DFT results

We ran PBE0-D3(BJ)//ωB97X-D3(BJ) on gaseous WF3Cl2 (name: dichlorotrifluorotungsten) (remark: not checked against measurements) and found that its vertical IE is 9.18 eV, its adiabatic ionization energy (AIE) is 8.71 eV, its vertical electron affinity is 2.21 eV, its adiabatic electron affinity EA_ad is 2.87 eV and its vertical photodetachment energy of the anion is 3.38 eV.